* monoclinic Ra₃IrO₆ in C2/m, Ir-193 Mossbauer data: r2SCAN Mössbauer quadrupole splitting of iridium -0.33 mm/s, V_zz at the Ir nucleus -2.10 ×10²¹ V/m², Ir quadrupolar asymmetry parameter η_Q 0.19
* tetragonal Sr₂AuIn₈ in P4/mmm, Au-197 Mossbauer data: r2SCAN Mössbauer quadrupole splitting of gold -0.11 mm/s
* orthorhombic Pd₈AuBi₂ in Imm2, Au-197 Mossbauer data: r2SCAN Mössbauer quadrupole splitting of gold -0.88 mm/s, V_zz at the Au nucleus -7.53 ×10²¹ V/m², Au quadrupolar asymmetry parameter η_Q 0.81
* rhombohedral Mg₃AuZn₈ in R3m, Au-197 Mossbauer data: r2SCAN Mössbauer quadrupole splitting of gold -0.05 mm/s
* Hf2ZrIrAu2Al3 in Amm2, 197Au Mössbauer spectrum: r2SCAN Mössbauer quadrupole splitting of gold -1.17 mm/s, V_zz at the Au nucleus -10.9 ×10²¹ V/m², Au quadrupolar asymmetry parameter η_Q 0.24
* Mg2Au2Sb in P4/mbm, 197Au Mössbauer spectrum: r2SCAN Mössbauer quadrupole splitting of gold -1.16 mm/s, V_zz at the Au nucleus -10.9 ×10²¹ V/m², Au quadrupolar asymmetry parameter η_Q 0.21
* tetragonal PtAg₆Au in P4/mmm, Au-197 Mossbauer data: r2SCAN Mössbauer quadrupole splitting of gold -0.10 mm/s, V_zz at the Au nucleus -0.93 ×10²¹ V/m², Au quadrupolar asymmetry parameter η_Q 0.00
* tetragonal FeNiIr₄Ga₂ in P4/mmm, Ir-193 Mossbauer data: r2SCAN Mössbauer quadrupole splitting of iridium 0.07 mm/s, V_zz at the Ir nucleus 0.40 ×10²¹ V/m², Ir quadrupolar asymmetry parameter η_Q 0.98